{"compound": "monoclinic BaIr₂Sn₂", "space_group": "P2₁/c, #14", "method": "r2SCAN", "net magnetic moment μ [μ_B/atom]": 0.00}